First-principles data

Crystal & System & Functional & Remark & E$_{ads}$ before reaction (negative = bound) [eV] & Reaction energy referenced to the separated reactants [eV] \\
\hline
Si(100)-(2×1) passivated with one H per dimer atom (two per dimer) & etch step (*Si)2(*SiH)SiCl + Cl2(g) → (*Si)2SiCl2 + *SiHCl (Cl2 breaking the Si-Si dimer bond), 1.18 nm² surface cell & RPBE//r2SCAN+rVV10 & not checked against measurements & 0.12 & -2.26 \\